Calculated properties

Task: estimate the r2SCAN, with a core hole result for Ni2Pd3 [#139] (element: Ni).
Answer: average Ni 2p3/2 core-electron binding energy (CEBE) in the core-hole approach 851.63 eV and range of Ni 2p3/2 core-level binding energies across sites 0.00 eV